Simulation summary

Task: estimate the r2SCAN result for RbKCa2P2 (space group P4mm).
Answer: CBM effective mass 0.31 m0

Task: estimate the WC+SOC result for Ba2PtSe (space group P4/mmm) (remark: doubtful).
Answer: CBM effective mass 0.28 m0

Task: estimate the PBEsol result for MgCd2WN4 (space group I-42m, tetragonal).
Answer: CBM effective mass 0.53 m0

Task: estimate the r2SCAN result for ordered Mo0.25W0.75N2 (space group P-6m2, hexagonal) (remark: doubtful).
Answer: CBM effective mass 0.79 m0

Task: estimate the LDA result for ordered In0.2Al0.8As0.2P0.2Sb0.6 (space group Cm, monoclinic) (remark: doubtful).
Answer: CBM effective mass 0.31 m0

Q: What does HSE03 give for ScInO2 (space group P6_3/mmc, hexagonal) (remark: doubtful: the gap is so narrow that the bands may be inverted)?
A: The CBM effective mass is 0.21 m0.

Task: estimate the PBEsol result for BeScAlSe4 (space group I-4, tetragonal).
Answer: CBM effective mass 0.88 m0

Task: estimate the HLE17 result for AlZn2SbSO5 (space group P1, triclinic).
Answer: CBM effective mass 0.30 m0